We ran HSE06//r2SCAN+rVV10 on the removal of one surface atom as LaF3(g) on F-substituted hydroxylated hexagonal La2O3(0001) (rearranged OH termination, 10.0 OH replaced per nm²) (1.20 nm² supercell) (remark: not checked against measurements; a rebuilt layer, which a real surface needn't reach; an upper bound) and found that its ΔE_rem (minimum over sites found, any ligands supplied by the surface) is 4.93 eV.
We ran rev-vdW-DF2 on NbI4(ads) → NbI3(ads) + I(ads) on Si-terminated NbSi2(10-12) (remark: this method missed its lab check; the surface itself rearranges) and found that its activation barrier relative to the adsorbed reactant is 0.19 eV.
We ran ωB97M-V/SMD//B3LYP-D4 on the aqueous cleavage of the Ti-N bond of Ti(NH2)3-NHTi(NH2)3 (a cluster model of a nitrogen-rich nitride of Ti) by OH⁻ (1 M etchant, +3 explicit H2O, hydrolytic cleavage) (remark: this method missed its lab check; the change with temperature is unreliable; the metal has fewer neighbors than in many solids, so may react far more easily than its film; the metal may hold too few waters; ωB97M-V's barriers on metals are below measured ones; forms with a further bridge, which can be much lower, were left out) and found that its activation free energy at 80 °C (largest rise from the reactants or any earlier minimum) is 32.3 kJ mol⁻¹ and its log10 k (Eyring, per bond, k in s⁻¹, 80 °C, 1 M etchant) is 8.1.
We ran r2SCAN + T-matrix and Boltzmann transport on a substitutional tantalum impurity at the silicon site in zinc blende silicon carbide (defects of charge +1, ignoring scattering from mobile carriers) (remark: this method missed its lab check on dopants that give free carriers; the defect's scattering is probably a little low) and found that its defect concentration for a 10% reduction in lattice thermal conductivity at 300 K is 1.2e+18 cm^-3 and its defect concentration for a 50% reduction in lattice thermal conductivity at 300 K is 3.6e+19 cm^-3.